Q: What does r2SCAN give for a Ge dangling bond (backed by two Si and one Ge) with Sb in place of the Ge near the interface of SiO2 on relaxed Si0.5Ge0.5(001) (at a depth of 0.9 Å in the Si0.5Ge0.5 from interface 1) (remark: one site in one model; not checked against measurements)?
A: The passivation reaction energy (negative if exothermic) exchanging atoms with rhombohedral Sb and Ge (Fermi level at mid-gap of Si0.5Ge0.5) is -0.71 eV.